First-principles data

When a Tc-for-Al substitution (TcAl) in corundum (aluminum oxide) (total magnetic moment 2 μB for q = 0 and 1 μB for q = -1) is calculated with HSE06, the E(0/−) - E_VBM is 5.46 eV and the E_CBM - E(0/−) is 2.65 eV.
When a surface O atom (bonded to 2 Si, and to Hf of the adsorbate; level with the adsorbate-free surface's top heavy atom; one of 2 alike) beside the adsorbed product of the step HfCl4 → HfCl3* + Cl* on siloxane-terminated α-quartz SiO2(0001) surface (adsorbed at a surface density of 0.70 × 10¹⁴ per cm²) is calculated with r2SCAN+rVV10 (remark: the product may have lower forms), the O-Si bond distance is 1.63 Å and the O–Hf bond length to the adsorbate is 2.64 Å.
We ran r2SCAN on vanadium diffusing by the vacancy mechanism in trigonal Al3Ni2 [P-3m1] (at an Al lattice site with a paired Al vacancy, rich limits bounded by the pure elements or by spontaneously forming vacancies, no competing compounds included) (remark: this method missed its lab check; an upper bound; diffusion in real samples may be far faster) and found that its Q with thermal equilibrium vacancies (Ni-rich limit) is 2.83 eV and its Q with thermal equilibrium vacancies (Al-rich limit) is 3.89 eV.
When one impact of a neutral 50 eV Ar atom on bare Ge(100), with buckled dimers (p(2×2)) (incident along the normal, aimed at a point 0.1 Å from the highest Ge atom, on a line that passes 0.10 Å from Ge at the top and 1.87 Å from Ge 1.6 Å below the top, slab at 0 K, depths below the host's highest atom, negative above it) is calculated with r2SCAN molecular dynamics (remark: the slab is thin for this impact; one trajectory, not a mean), the depth of the impinging particle after 0.8 fs of simulation time is -3.87 Å, the depth of the impinging particle after 5 fs of simulation time is -3.22 Å, the depth of the impinging particle after 9.2 fs of simulation time is -2.57 Å, the depth of the impinging particle after 13.5 fs of simulation time is -1.92 Å, the depth of the impinging particle after 18.2 fs of simulation time is -1.29 Å and the depth of the impinging particle after 20.3 fs of simulation time is -1.13 Å.
We ran LC-ωPBE-D3(BJ)/SMD//B3LYP-D4 on hydrolytic cleavage of the germanium–silicon bond of the SiGe model compound GeH(OH)2-SiH3 by H3O⁺ in aqueous acid (3 additional explicit water molecules, 1 M etchant, dissociative pathway) (remark: this method missed its lab check; probably too high, as the hydronium must stay beside the bond) and found that its complexation free energy at 25 °C (reactant complex minus separated reactants) is 27.7 kJ/mol, its first transition-state Gibbs energy relative to separated reactants, Ge–Si bond breaking and H transfer at 25 °C is 216.7 kJ/mol, its Gibbs free energy of the intermediate (bond cleaved, nothing in its place) relative to the separated reactants at 25 °C is 156.8 kJ/mol and its Gibbs free energy of the product complex relative to the separated reactants at 25 °C is 9.7 kJ/mol.
We ran LAK on r2SCAN geometries on a Zn atom (bonded to 3 O and 1 H; to 4 O without the defect; 1.68 Å from the defect) at an O vacancy holding one H (charge -1; as H on metal; the missing O was bonded to 1 In and 3 Zn; nearest metals In at 1.6 Å, Zn at 2.0 Å, Zn at 2.0 Å, Zn at 2.2 Å and Zn at 3.1 Å) in amorphous oxide with a metal composition of In:Ga:Zn = 2:1:3 (remark: such values missed their lab check; a learned potential made the glass; it may ionize in a larger cell; metals trap two of the electrons, and in HSE06 such forms are almost never as stable as charge +1) and found that its ⁶⁷Zn NQCC (C_Q) is 31.1 MHz.
When a near-interface H_i at the GaAs(001)/pseudomorphic In0.5Ga0.5P interface (5.3 Å deep on the In0.5Ga0.5P side of interface 1, q = +1 bonds to 1 P, q = -1 bonds to 1 Ga) is calculated with HSE06 (remark: one site in one model; its depth differs with its charge; this method missed its lab check; includes rebonding), the ΔQ = (Σ mi ΔR_i²)^½ between charge states +1 and -1 is 9.5 amu^½ Å.
When the Sr–Sr complex (SrHf–SrHf) in ferroelectric orthorhombic hafnia (charge -1, spin 1/2, about C1 symmetry, nucleus: Sr with 8 O at 2.31 to 3.12 Å, part of the defect, 3.35 Å from the atom with the most spin) is calculated with PBEsol on HSE06 geometries (remark: the electron may be partly the host's own), the nuclear quadrupole coupling constant of ⁸⁷Sr is -58.8 MHz and the ∫(ρ↑ − ρ↓) dV over the atom's Voronoi cell is 0.000 electrons.
We ran r2SCAN+rVV10 on SiF4 adsorbed on the clean GaN(10-10) surface (adsorbed as the whole molecule, 1.01 per square nanometre) (remark: partly dissociated, with a bond stretched by over 18%) and found that its sum of the net atomic Bader charges over the adsorbate is -0.04 e and its shift in the local vacuum level above the surface upon adsorption is 0.74 eV.
When a Zn atom (neighbours O at 1.94, 1.98, 2.03 and 2.05 Å; nearest metal Zn at 2.97 Å) in amorphous In-Zn oxide (In:Zn = 1:2) (defect-free, quenched sample 5) is calculated with HSE06 ΔSCF on r2SCAN geometries (remark: not checked against measurements; a learned potential made the glass), the Zn 2p chemical shift in binding energy, referenced to the average of all Zn sites in the defect-free film is 0.19 eV.
We ran LC-ωPBE-D3(BJ)/SMD//B3LYP-D4 on the aqueous oxidation of the Si-H bond of Si(SiH3)2(OH)-H (a cluster model of silicon) by H2O2 with HF (3 further explicit waters, etchant at 1 mol/L, its parts already together, multistep oxidation) (remark: this method missed its lab check; the change with temperature is unreliable) and found that its common logarithm of the transition-state theory (TST) rate per bond per second with 1 molar pre-associated etchant at 80 °C is -7.4.
We ran r2SCAN+rVV10 on rescaled r2SCAN geometries on O trapped at a vacancy of Zr in ZrSi2 [Cmcm] (O next to 2 Si) (remark: not checked against measurements) and found that its binding energy of interstitial oxygen to the vacancy excluding ZPE (positive for attraction) is 0.70 eV and its vacancy trap binding energy for the oxygen interstitial (attraction positive, r2SCAN ZPVE included) is 0.70 eV.